First-principles data

Formula	Symmetry	Case	Theory	Remark	Result
[Zr(C$_{5}$H$_{8}$NO$_{4}$)(OH)$_{3}$(H$_{2}$O)](aq)	-	octahedral, singlet, ligand bound by 2 carboxyl O, protonated at amine N; ligand, in any protonation state: L-glutamate	ωB97M-V/SMD//B3LYP-D4 with 12 explicit outer waters	-	total intrinsic atomic orbital charge on the outer waters 0.02 e
substitutional Co impurity at a lattice site 2.3 Å beneath the (10$\bar{1}$1) surface of Ru	-	-	rev-vdW-DF2	this method missed its lab check on pure metals; its moment differs between functionals, so its structure may too; a lower magnetic state may have been missed; reference state: a lower magnetic state may have been missed	segregation energy (from the like site 4.4 Å deep, negative if this site is favored) 0.06 eV
amorphous In-Ga-Zn oxide (In:Ga:Zn = 3:2:1)	-	In atom (bonded to 6 O; 2.31 Å from the defect) at an O vacancy (charge +2; the missing O was bonded to 3 In and 1 Zn; nearest metals In at 2.3 Å, In at 2.3 Å, Zn at 2.5 Å, In at 2.5 Å and Ga at 3.4 Å)	HSE06 on r2SCAN geometries	such values missed their lab check, which had only other elements; a learned potential made the glass; includes a lasting rearrangement of the glass	quadrupole coupling C_Q of ¹¹⁵In -236 MHz
HfB$_{2}$	P6/mmm, No. 191	nickel on the hafnium site, element-rich limits at μ$_{i}$ = μ$_{i}$(pure element) or where a vacancy formation energy reaches zero, other compounds neglected	optB86b-vdW on r2SCAN geometries	not checked against measurements; may not be converged with the cell's size	solution energy (Hf-rich, Ni from bulk Ni) 4.36 eV; solution energy (B-rich, Ni from bulk Ni) 1.24 eV
OsAl	Pm$\bar{3}$m, No. 221	zirconium on the osmium site, element-rich limits at μ$_{i}$ = μ$_{i}$(pure element) or where a vacancy formation energy reaches zero, other compounds neglected	DFT (r2SCAN)	not checked against measurements	solution energy (Os-rich, Zr from bulk Zr) 0.22 eV; solution energy (Al-rich, Zr from bulk Zr) -0.66 eV
bare β-Si3N4(0001)	-	band of the C-H stretch of CH3 bonded to two Si (the 3rd highest in wavenumber of 3 such; one mode per cell) at the reacting site after the step SiMe3(NMe2) → SiMe3* + NMe2*, 1.5 nm² cell	r2SCAN+rVV10	the product may have lower forms	mean length of the stretching bonds 1.128 Å; Cartesian force constant between the bond's two atoms (along the bond) 23.1 eV/Å²
t-HfO$_{2}$:Y (P42/nmc) with 6.25% Y on the cation sublattice and 1.56% charge-compensating V_O on the O sublattice	-	epitaxial constraint: polar phase (001), biaxial strain +1%, orientation of lowest energy for this phase, 1 SQS, Hf$_{30}$Y$_{2}$O$_{63}$	DFT-PBEsol	the same calculation in r2SCAN+rVV10 missed its lab check; the tetragonal cell is distorted, and is tetragonal only on average	energy relative to the polar Pca21 film 31.2 meV per formula unit
a-InGaZnO$_{4}$ (cooling rate 270 K/ps)	-	O atom (bonded to 3 In and 1 Ga; 2.93 Å from the defect) at an O vacancy with one H 4.0 Å away (charge -1; as H on metal; the missing O was bonded to 2 In and 1 Ga; the metals nearest to the vacant site are Zn at 1.7 Å, In at 2.0 Å, In at 2.5 Å, Zn at 3.0 Å and Ga at 3.5 Å)	HSE06 on r2SCAN geometries	such values missed their lab check; a learned potential made the glass; it may ionize in a larger cell; metals trap two of the electrons, and in HSE06 such forms are almost never as stable as charge +1	quadrupole coupling C_Q of ¹⁷O -1.61 MHz
TaN	P$\bar{6}$2m, No. 189	platinum diffusion via vacancies, substitutional on the Ta site, paired with V_Ta	RPBE on r2SCAN geometries	not checked against measurements; activation energies built on it missed their lab check	migration barrier (along [001]) 3.35 eV; upper bound on the migration barrier (in all three dimensions) 5.12 eV; top of the highest hop in which the guest moves (above the lowest guest-vacancy pair) 3.18 eV
Th diffusion along the Ir(111)/N-terminated WC-type TaN(0001) coincidence interface	-	16:13 surface unit cells, twist angle 13.9°, in-plane strain in TaN of 2.7% and 2.7%	DFT (r2SCAN)	this method missed its lab check; an idealized interface; may depend on the cell's width	activation energy including any defect formation (along [-101]) 4.08 eV; activation energy in the easiest direction minus the bulk's 1.08 eV; activation energy in the easiest direction minus the bulk's, plus the segregation energy -4.68 eV
an As vacancy near the interface of Al2O3 on In-terminated InAs(001)	-	2.0 Å into the InAs from interface 1, the upper cation-terminated (001) face of InAs against Al2O3, at a site bonded to 4 In	hybrid DFT (HSE06)	one site in one model	net spin moment (charge state -2) 1 μB; shortest distance across the vacancy, In-In (charge state -2) 2.95 Å; largest Hirshfeld spin of one atom, on In (charge state -2) 0.19 μB
4H-SiC	P63mc	As on Si's site next to Sc on Si's site, on the hexagonal site of Si and the quasi-cubic site of Si, net spin 1 μB at charge +1 and 0 μB at charge 0	HISS	this method missed its lab check	transition level above valence band (+1/0) 0.43 eV; transition level below conduction band (+1/0) 3.25 eV
bilayer MoSSe with the S–S interface (Se–Mo–S/S–Mo–Se) and AbA BcB stacking	-	biaxial strain ε = +4%, site order: bottom to top, uppercase = anion	r2SCAN+rVV10	not checked against measurements	valence band maximum relative to the vacuum above (at Γ) -4.773 eV; share of the valence band maximum on layer 1 from the bottom 46 %; share of the valence band maximum on layer 2 from the bottom 54 %; conduction band minimum relative to the vacuum above (at K) -4.521 eV; share of the conduction band minimum on layer 1 from the bottom 100 %; share of the conduction band minimum on layer 2 from the bottom 0.00 %
interstitial oxygen near the interface between amorphous HfO$_{2}$ and the underlying amorphous In$_{3}$GaZn$_{2}$O$_{8}$	-	interface 2, 0.5 Å into a-In$_{3}$GaZn$_{2}$O$_{8}$, bonds to 1 Hf + 1 O + 2 Zn (q = 0) and to 2 Hf + 1 Zn (q = -2)	hybrid DFT (HSE06)	one site in one model; shallow levels aren't counted; includes a wider rearrangement of the stack; the defect moves or rebonds away from this site	stable charge with the Fermi level at the VBM of amorphous In3GaZn2O8 0.00 e; stable charge with the Fermi level at the CBM of amorphous In3GaZn2O8 -2 e
diamond (C)	-	arsenic-vacancy complex, spin state with total moment 2 μB for defect charge +1 and 1 μB for defect charge 0	HISS	such values missed their lab check	vertical emission energy if radiative (electron capture at charge +1) 4.98 eV; vertical photoionization energy (electron release from charge 0) 5.33 eV; vertical emission energy if radiative (hole capture at charge 0) 0.69 eV; vertical photoionization energy (hole release from charge +1) 1.04 eV
single oxygen vacancy near the interface between (100)-oriented orthorhombic HfO$_{2}$ and the amorphous Al$_{2}$O$_{3}$ beneath it	-	z = 3.9 Å into a-Al$_{2}$O$_{3}$ (z = 0 at interface 2), bonding neighbors: 3 Al	HISS	one site in one model; a metastable level in HSE06; the same calculation in HSE06 missed its lab check	transition level above valence band of orthorhombic HfO2 (+1/0) 4.23 eV
LaAlO$_{3}$ glass	-	reaction Al-O + HCl → Al-Cl + H-O of one molecule with one Al-O bond, at a representative 1.73 Å Al–O bond, attacked Al coordinated by 4 O, leaving O by 2 Al and 2 La at 84°, 118° and 131° to the bond	r2SCAN+rVV10	this method missed its lab check on reaction energies; a learned potential made the glass; other bonds change too; the search is unsure in glasses with a metal; the molecule falls apart with no barrier; the attacked bond doesn't fully break; includes a lasting rearrangement of the glass	reaction energy (from the free gas and the empty glass, negative if favourable) 0.67 eV
pristine Nb(110)	-	surface Nb atom (bonded to 10 Nb, and to Mo and 2 Cl of the adsorbate; level with the adsorbate-free surface's top heavy atom; one of 4 alike) beside the adsorbed product of the step MoCl5 → MoCl4* + Cl*, adsorbed at a surface density of 0.81 × 10¹⁴ per cm²	r2SCAN+rVV10	the product may have lower forms	shortest bond length Nb-Nb 2.77 Å; longest bond length Nb-Nb 3.42 Å; bond length Nb-Mo (to the adsorbate) 2.58 Å; bond length Nb-Cl (to the adsorbate) 2.74 Å
diamond cubic Si	Fd-3m	Bi on Si's site next to interstitial Si, net spin 1 μB at charge +2 and 0 μB at charge +1, in a metastable form at charge +2	DFT (r2SCAN)	one charge is never the lowest (negative U); the pair isn't bound at some charges; this method missed its lab check	transition level above valence band (+2/+1) 0.07 eV; transition level below conduction band (+2/+1) 0.70 eV
the second transition state in the aqueous cleavage of the Hf-O bond of Hf(OH)F2-OHf(OH)3 (a cluster model of HfO2) by HF2⁻	-	3 further explicit waters, etchant at 1 mol/L, a path on which the metal first binds the new group; at this point: Hf-F forms and H transfer	B3LYP-D4/C-PCM	-	Hf-O distance (bond to the leaving group) 2.145 Å; magnitude of the imaginary frequency 135 cm-1; Hf-F distance (forming bond) 2.911 Å; angle between the forming bond and the bond to the leaving group 65 degrees
bilayer of GaSe-type GaInSe2 (Se-In-Ga-Se from the bottom) on GaSe-type GaInSe2 (Se-Ga-In-Se from the bottom) in AbbA CbbC stacking	-	atomic planes listed from the bottom, A/B/C for anions and a/b/c for cations	optB86b-vdW	not checked against measurements	interlayer shear mode of rigid layers 12.9 cm-1; interlayer breathing mode of rigid layers 23.0 cm-1
luzonite Ga$_{3}$AlAs$_{4}$	P$\bar{4}$3m, No. 215	nickel on the gallium site, ordered phase of the alloy	r2SCAN with HSE06 band edges	less sure for a partly filled d or f shell; a charge may not be stable; this method missed its lab check	transition level above valence band (-1/-2) 1.42 eV; transition level below conduction band (-1/-2) 0.26 eV
Rh(100): Rh(C$_{2}$H$_{4}$)(acac)* -> Rh(C$_{2}$H$_{4}$)* + acac*	-	acac: acetylacetonate	harmonic transition-state theory on rev-vdW-DF2	this method missed its lab check on barriers	log10 of the forward rate constant in s⁻¹ (200 °C) 8.1; log10 of the forward rate constant in s⁻¹ (300 °C) 9.0; log10 of the forward rate constant in s⁻¹ (400 °C) 9.6; log10 of the backward rate constant in s⁻¹ (300 °C, per site at unit coverages) 9.9
SrTiO$_{3}$ glass	-	reaction Sr-O + NH3 → Sr-NH2 + H-O of one molecule with one Sr-O bond, at one 2.5 Å bond picked as typical, with the attacked Sr bonded to 8 O, and the leaving O to 1 Ti and 4 Sr at angles of 87°, 95°, 104° and 105° to the bond	r2SCAN on r2SCAN+rVV10 geometries	barely checked against measurements; a learned potential made the glass; other bonds change too; probably about 0.2 eV too low, to judge by coupled cluster on molecules; the search is unsure in glasses with a metal; includes the molecule's move from another atom, where it may react more easily; the attacked bond doesn't fully break	activation barrier (from the molecule's lowest state beside the bond) 1.39 eV
amorphous oxide of In and Ga in the atomic ratio 1:2	-	O atom (of a hydroxyl; neighbours Ga at 2.06 Å (which has 6 O), Ga at 2.08 Å (4 O), In at 2.23 Å (6 O); H at 1.034 Å; 1.03 Å from the defect) at interstitial H (charge -1; as a hydroxyl; nearest metals In at 2.5 Å, In at 2.5 Å, Ga at 2.5 Å, Ga at 2.6 Å and In at 2.6 Å)	HSE06 ΔSCF on r2SCAN geometries	a learned potential made the glass; metals trap two of the electrons, and in HSE06 such forms are almost never as stable as charge +1; without the cell's charged background, about 0.2 eV higher per unit of positive charge	core-level O 1s binding-energy shift (relative to its element's mean in the defect-free film) 0.25 eV
SiCl$_{4}$* → SiCl$_{3}$* + Cl* on Ni/Si-terminated NiSi(111) with 1.9 Me-amd per nm²	-	1.54 nm² cell, Me-amd: N,N'-dimethylacetamidinate	RPBE//rev-vdW-DF2	the search may have missed a lower arrangement of the layer; the saddle is mainly another motion than the bond's breaking; the clean surface's cell may differ in width	energy of the transition state less that on the clean surface, both relative to the gas 0.14 eV
hydroxylated α-Al2O3(0001), with 15.3 bridging OH per nm²	-	C atom (bonded to 3 H and Al; C-Al 2.03 Å) of intact adsorbed Al2Me6, coverage 0.73 per nm²	PBEsol ΔSCF on r2SCAN+rVV10 geometries	its lab check passed, but had no case like this; partly dissociated, with a bond stretched by over 18%	core-level C 1s binding energy (from the vacuum level of the adsorbate-free surface, calibrated to one measured line) 288.04 eV
TS of the silylation Al(CH$_{3}$)$_{3}$(g) + Si$_{2}$Cl$_{6}$(g) → Al(SiCl$_{3}$)(CH$_{3}$)$_{2}$(g) + SiCl$_{3}$CH$_{3}$(g)	-	singlet pathway	ωB97X-D3(BJ)	-	Al-C distance (breaking bond) 2.07 Å; Al-C Mayer bond order (breaking bond) 0.66; Si-Si distance (breaking bond) 2.34 Å; Si-Si Mayer bond order (breaking bond) 0.89; Al-Si distance (forming bond) 3.35 Å; Al-Si Mayer bond order (forming bond) 0.00
amorphous multicomponent oxide with In, Ga and Zn cations in a mole ratio of 1:1:4	-	O atom (bonded to 4 Zn; 3.11 Å from the defect) at an O vacancy with one H 3.4 Å away (charge -1; as H on metal; the missing O was bonded to 1 Ga and 2 Zn; the metals nearest to the vacant site are Zn at 1.6 Å, Zn at 1.7 Å, Zn at 2.1 Å, Zn at 2.2 Å and Zn at 3.3 Å)	DFT (r2SCAN)	not checked against measurements; a learned potential made the glass; it may ionize in a larger cell; metals trap two of the electrons, and in HSE06 such forms are almost never as stable as charge +1; includes a lasting rearrangement of the glass; without the cell's charged background, about 0.2 eV higher per unit of positive charge; with the core hole its sign may differ	initial-state O 1s binding-energy shift (relative to its element's mean in the defect-free film) 0.27 eV; initial-state O 1s binding-energy shift (relative to the same atom without the defect) -0.14 eV
beta-Ga2O3	C2/m	K on Ga's site, charge +1, spin 3/2, on the Ga site with 4 O at a mean 1.84 Å, about C1 symmetry, nucleus: O with 2 Ga at 1.86 to 1.88 Å and 1 K at 2.31 Å, 3.84 Å from the atom with the most spin	hybrid DFT (HSE06)	a lower, rearranged state exists	principal ¹⁷O hyperfine value (smallest in size) 16.2 MHz; principal ¹⁷O hyperfine value (middle in size) 16.7 MHz; principal ¹⁷O hyperfine value (largest in size) -92.2 MHz; core-polarization part of the isotropic ¹⁷O hyperfine coupling 30.7 MHz
the reaction CH3CH(CH3)N* → CH3C(CH3)N* + H* on Al-terminated NiAl(100)	-	-	r2SCAN+rVV10//rev-vdW-DF2	the same calculation in rev-vdW-DF2 missed its lab check	activation barrier from the adsorbed reactant 0.13 eV
SH/H-terminated Ge(100)-(2×1) (one of each per dimer, all SH on the same side of the dimer row)	-	band of the Ge-S stretch of S bonded to Ge and Hf (mixed with the Hf-S stretch of S bonded to Ge and Hf; one mode per cell) at the reacting site after the step S-H* + Hf(NMe2)4 → S-Hf(NMe2)3* + HNMe2, cell area 1.3 nm²	DFT-PBEsol	the product may have lower forms	harmonic wavenumber 394 cm-1